First-principles data

Crystal  Space group  Theory  Remark  Energy of mixing from BaTiO3 and CaTiO3 in the Pm-3m structure [meV/atom]
BaCa3Ti4O12  Im-3m  SevenNet-0 (machine-learned potential)  doubtful: the cell and its end members may not have kept one structure  8.500